Computed values

Formula  Symmetry  Theory  E_f [eV per atom]
VS2IBr  P-1  r²SCAN+D3(BJ)  -0.85